Compound, Space group, Theory, Remark, Density [g/cm³], Mean distance to the nearest neighbour [Å]
ZrMnCoPb, "F-43m, #216", DFT-r2SCAN, "not the ground state; doubtful: the cells may be in different spin or electronic states, so their differences needn't come from the stated change", 9.905, 2.821